At the r2SCAN meta-GGA level, CrSn2(011) (Fddd, no. 70) (outermost layer Sn, subsurface Cr) shows a magnetization integrated within the sphere around each topmost Cr atom of 3.44 μB.
According to r2SCAN meta-GGA, FeB-type manganese monoboride(100) (outermost layer Mn, subsurface B) has an azimuthally averaged tensile surface stress of 0.5 N/m.
According to PBE0, the vacancy-F pair (Vac_Zr–F_O) in ordered Hf0.5Zr0.5O2 (Pc, no. 7) (atomically ordered alloy) (remark: the host may rearrange around F_O–v_Zr(0); F_O–v_Zr can rearrange into a lower defect; the host may rearrange around v_Zr(-1); v_Zr can rearrange into a lower defect) has a binding energy of the complex (energy cost of separating the pair) for (F_O–Vac_Zr)⁰ formed from F_O⁺ + Vac_Zr⁻ of 0.97 eV.
At the r2SCAN meta-GGA level, the (100) surface plane of mayenite electride (C12A7:e-) (outermost layer Al, subsurface Ca and, on the other side, outermost layer Ca, subsurface 2 O) shows a mean surface energy γ of 1.06 J/m2 and a half the trace of the mean surface stress tensor (tensile positive) of -0.2 N/m.